crystal, symmetry, system, functional, result
Ge3Si, P3m1, -1.2% uniaxial strain along [1-100], PET-OMAD-S (machine-learned potential), mean atomic volume 21.8 Å3/atom
Cu5NiSn2, Amm2, at 10 GPa, PBEsol, total density of states (TDOS) at E_F 0.368 states/eV per atom